Calculated properties

Within r²SCAN+rVV10, a freestanding (100)-oriented antipolar Pbca ZrO$_{2}$ thin film with a thickness of 6 cation layers (Miller indices referred to a 10.1 × 5.3 × 5.1 Å cell, 2 H$_{2}$O adsorbed per 27 Å² surface cell on each side) (remark: not checked against measurements) is found to have a tensile (+) or compressive (−) surface stress along the cell's 5.08 Å axis of -1.01 N/m, a surface stress perpendicular to the 5.08 Å cell edge (tensile positive) of -1.88 N/m and an unsigned shear surface stress along the cell's 5.08 Å side of 0.00 N/m.